DFT results

VMo4 (Fmmm), -4.5% strain applied along the [100] axis / GGA-PBE / density of electronic states g(E) within roughly 0.2 eV on either side of the Fermi level 0.603 states/eV per atom / strain energy 39.85 meV per atom / σ (uniaxial, tension positive) -18.12 GPa